First-principles data

When Ba8Ti3Nb4O24 (space group P-3m1) is calculated with DFT-r2SCAN, the D_calc is 6.19 g/cm³, the E_compound − E_competing phases is 8 meV/atom and the cohesive energy Ec is 6.46 eV per atom. We ran rev-vdW-DF2 on Nb2PdTe6 (space group C2/m) and found that its volume per atom is 26.9 Å^3/atom.